First-principles data

Task: estimate the r2SCAN+rVV10 result for K6EuI8 (Fm-3m).
Answer: formation energy -1.72 eV/atom